DFT results

When the surface reaction SiClOC(CH3)(CHC(CH3)(O))(ads) → acac(ads) + SiCl(ads) on IrSi(011) with Si termination (lattice parameters b < a < c) (acac: acetylacetonate) is calculated with r2SCAN+rVV10//rev-vdW-DF2 (remark: the same calculation in rev-vdW-DF2 missed its lab check), the activation energy from the adsorbed reactant is 1.46 eV.